Computed values

crystal	symmetry	case	method	result
BaAc<sub>5</sub>Sb<sub>2</sub>Te<sub>4</sub>	P4/mmm	-	r²SCAN+rVV10	surface energy of the lowest termination of the easiest face 0.40 J/m²; work function of the lowest termination of the easiest face 2.09 eV
Ba<sub>3</sub>SiO<sub>5</sub>	I4/mcm	-	DFT (r2SCAN)	surface energy of the lowest termination of the easiest face 0.67 J/m²
Mn5AlB4	Pmmm	element: Al	DFT (r2SCAN)	surface energy of the lowest termination of the easiest face 1.83 J/m²
BaPaW<sub>2</sub>N<sub>6</sub>	Cmcm	-	r²SCAN+rVV10	surface energy of the lowest termination of the easiest face 0.93 J/m²; work function of the lowest termination of the easiest face 1.43 eV
CsSc<sub>4</sub>Se<sub>6</sub>	Pmm2	-	DFT (r2SCAN)	surface energy of the lowest termination of the easiest face 0.19 J/m²; work function of the lowest termination of the easiest face 0.80 eV
BaCu<sub>9</sub>Al<sub>4</sub>	I4/mcm	-	DFT (r2SCAN)	surface energy of the lowest termination of the easiest face 0.65 J/m²; work function of the lowest termination of the easiest face 2.09 eV
Ba<sub>2</sub>Nb<sub>2</sub>O<sub>5</sub>N	Cmcm	-	DFT (r2SCAN)	surface energy of the lowest termination of the easiest face 0.71 J/m²; work function of the lowest termination of the easiest face 1.63 eV
As<sub>2</sub>Te	P-3m1	-	r²SCAN+rVV10	surface energy of the lowest termination of the easiest face 0.19 J/m²; work function of the lowest termination of the easiest face 4.27 eV